| Crystal | Symmetry | Method | Formation energy per atom [eV/atom] |
|---|---|---|---|
| ordered Si0.5Ge0.5O2 | I41md | GGA-PBEsol | -2.3 |